DFT results

Formula, Symmetry, System, Method, Remark, Result, expt.
BaPtGa2, R-3m, -, SevenNet-l3i5 (machine-learned potential), without LO-TO splitting, highest-frequency Γ mode without LO–TO splitting 137 cm^-1, -
rhombohedral Ti3Pd2Al2, R-3m, "neutral Va_Ti (next to 6 Al, 6 Pd and 2 Ti), cell size N_atoms = 28", PBEsol+DMFT, -, largest long-lived d-shell local moment in the paramagnetic state 0.909 μ_B; largest instantaneous d-electron local moment 1.805 μ_B, -
TiVO4, Pmma, -, MACE-MPA-0 (machine-learned potential), -, volume 11.8 Å³/atom, -
tetragonal tungsten trioxide, P4/ncc, "Fe_W, substitution level 1/8", hybrid DFT (HSE06), doubtful: the cell isn't fully relaxed, calculated largest spacing between adjacent energy levels near the Fermi level 0.978 eV; calculated HOMO-LUMO energy gap ΔE_HL 0.000 eV; total spin magnetic moment of the cell 4 μ_B; max. atomic spin moment m_s 2.024 μ_B, undoped WO3 (P21/c): band gap 2.7 eV
TaMoSi, P-62m, "Sb substituting for Si (6-fold site), 1 in 9", hybrid DFT (HSE06), -, substitution energy E_sub 3.09 eV, -
monoclinic In2MnZr2S6, C2/m, "(010)-oriented surface, d_slab = 16.3 Å", DFT (r2SCAN), not the ground state, net magnetic moment μ 0.45 μB per atom, -
Mg4SnSe2STe2, Pm, -, SCAN, doubtful, electron effective mass 0.28 m_e, -
rhombohedral LiCuRuBr6, R3, -, PBEsol+SOC, -, net magnetic moment μ 0.22 μB per atom, -
PdTl2, I4/mcm, "(101) surface, 10.9 Å film", HSEsol+SOC, -, workfunction 4.07 eV, -
tetragonal Pt9AuCu2, P4/mmm, "In_Au, substitution level 1/4", DFT (PBEsol), -, N(E) within ~0.4 eV of E_F 0.861 states/eV per atom, -
monteponite (cadmium oxide), -, "neutral Li_i, cell size N_atoms = 32", DFT (r2SCAN), -, N(E) within ~0.4 eV of E_F 0.035 states/eV per atom, -
cubic MgZrRhZn, F-43m, -, TASK, -, N(E) within ~0.4 eV of E_F 0.558 states/eV per atom, -